DFT results

ZrNb4Ir5 [P4/mmm, #123]; r2SCAN meta-GGA; elastic modulus c11: 393 GPa; elastic modulus c12: 162 GPa; elastic modulus c13: 197 GPa; elastic modulus c33: 440 GPa; elastic modulus c44: 113 GPa; elastic modulus c66: 50.8 GPa
Y2FeAuC [P4/mmm, #123]; r2SCAN meta-GGA; elastic modulus c11: 215 GPa; elastic modulus c12: 47.7 GPa; elastic modulus c13: 47.4 GPa; elastic modulus c33: 278 GPa; elastic modulus c44: 42.3 GPa; elastic modulus c66: 43.4 GPa
YMgScS4 [Imma, #74]; r2SCAN meta-GGA; elastic modulus c44: 36.2 GPa; elastic modulus c55: 36.2 GPa; elastic modulus c66: 18.9 GPa
ErNiGa2 [Cmcm, #63]; r2SCAN meta-GGA; elastic modulus c11: 194 GPa; elastic modulus c12: 77.8 GPa; elastic modulus c13: 105 GPa; elastic modulus c22: 157 GPa; elastic modulus c23: 48.2 GPa; elastic modulus c33: 176 GPa
ZnInGaTeS3 [P1]; r2SCAN+rVV10; elastic modulus c24: -7.7 GPa; elastic modulus c25: 0.4 GPa; elastic modulus c26: 2.4 GPa; elastic modulus c34: -6.4 GPa; elastic modulus c35: -5.9 GPa; elastic modulus c36: -1.3 GPa
RuSi4P4 [P1, #1]; r2SCAN meta-GGA; elastic modulus c11: 223 GPa; elastic modulus c12: 68.8 GPa; elastic modulus c13: 90.1 GPa; elastic modulus c22: 270 GPa; elastic modulus c23: 51.6 GPa; elastic modulus c33: 244 GPa
Zr2NbB6 [P6/mmm, #191]; r2SCAN meta-GGA; elastic modulus c11: 577 GPa; elastic modulus c12: 79.2 GPa; elastic modulus c13: 151 GPa; elastic modulus c33: 419 GPa; elastic modulus c44: 247 GPa
LaPd4Ga [Cmmm, #65]; r2SCAN meta-GGA; elastic modulus c11: 187 GPa; elastic modulus c12: 99.9 GPa; elastic modulus c13: 94.4 GPa; elastic modulus c22: 204 GPa; elastic modulus c23: 97.3 GPa; elastic modulus c33: 229 GPa
C8H6Cl2HgN4 [P2/c, #13]; r2SCAN+rVV10; elastic modulus c44: 4.0 GPa; elastic modulus c55: 14.9 GPa; elastic modulus c66: 2.6 GPa; elastic modulus c15: 5.9 GPa; elastic modulus c25: 1.1 GPa; elastic modulus c35: 2.1 GPa
Y3Pd3Al8 [C2/m, #12]; r2SCAN meta-GGA; elastic modulus c46: -9.9 GPa
Y5Ru2O12 [C2/m, #12]; r2SCAN meta-GGA; elastic modulus c11: 325 GPa; elastic modulus c12: 96.4 GPa; elastic modulus c13: 123 GPa; elastic modulus c22: 315 GPa; elastic modulus c23: 92.7 GPa; elastic modulus c33: 287 GPa
Zr3NiIr2ZnIn2 [Amm2, #38]; r2SCAN meta-GGA; elastic modulus c11: 160 GPa; elastic modulus c12: 128 GPa; elastic modulus c13: 136 GPa; elastic modulus c22: 242 GPa; elastic modulus c23: 105 GPa; elastic modulus c33: 240 GPa